Simulation summary

r²SCAN+rVV10 run on otherwise H-covered Si(110), band of the bend of SiH bonded to three Si (4 modes per cell) at the reacting site after the step SiH3CH3(g) → SiH2CH3* + H* (at two bonded surface atoms (bare Si and bare Si)), 1.3 nm² cell (remark: the product may have lower forms) finished: harmonic vibrational frequency of the band's lowest mode = 613 1/cm, harmonic frequency ω of the band's highest-frequency mode = 653 1/cm